Simulation summary

According to r2SCAN, TaAuCo (P6_3/mmc) (remark: doubtful) has an average DOS within approximately ±0.2 eV of the Fermi level of 0.753 states/eV per atom.
At the PBEsol level, Al5GaSn (P4/mmm) shows an average DOS within approximately ±0.2 eV of the Fermi level of 0.424 states/eV per atom.